Calculated properties

non-crystalline InGaZnO4 formed by cooling at 270 kelvin per picosecond, O atom (neighbours Ga at 1.93 Å (which has 4 O), Ga at 2.00 Å (6 O), In at 2.23 Å (5 O), In at 2.55 Å (5 O); 2.48 Å from the defect) at an O vacancy (charge 0; the missing O was bonded to 1 In, 1 Ga and 2 Zn; nearest metals Zn at 1.8 Å, Ga at 1.9 Å, In at 2.0 Å, Zn at 2.5 Å and Zn at 3.7 Å) by r2SCAN (remark: such values missed their lab check; a learned potential made the glass; the sign means little, as η is near 1) -> ¹⁷O C_Q 3.73 MHz, EFG asymmetry parameter η 0.97